Calculations on an O atom (neighbours Ga at 1.83 Å (which has 4 O), Zn at 1.96 Å (4 O), Zn at 2.05 Å (4 O), In at 2.48 Å (6 O); 2.5 Å from the defect) at interstitial H (charge -1; as H on metal; nearest metals In at 1.8 Å, Zn at 1.9 Å, In at 2.3 Å, Ga at 2.5 Å and Zn at 3.4 Å) in non-crystalline In–Ga–Zn oxide with [In]:[Ga]:[Zn] = 5:1:3 with LAK ΔSCF on r2SCAN geometries (remark: not checked against measurements; a learned potential made the glass; usually not the lowest form at this charge; without the cell's charged background, about 0.2 eV higher per unit of positive charge) yield a core-level O 1s binding-energy shift (relative to its element's mean in the defect-free film) of -0.14 eV.
With LAK ΔSCF on r2SCAN geometries, we obtain for an O atom (of a hydroxyl; neighbours In at 2.14 Å (which has 6 O), In at 2.31 Å (6 O), In at 2.46 Å (6 O); H at 0.977 Å; 0.98 Å from the defect) at interstitial H (charge +1; as a hydroxyl; nearest metals In at 2.6 Å, In at 2.7 Å, In at 2.8 Å, Ga at 2.8 Å and In at 2.9 Å) in non-crystalline In–Ga–Zn oxide with [In]:[Ga]:[Zn] = 3:1:2 (remark: a learned potential made the glass; without the cell's charged background, about 0.2 eV higher per unit of positive charge) a core-level O 1s binding-energy shift (relative to its element's mean in the defect-free film) of 1.54 eV.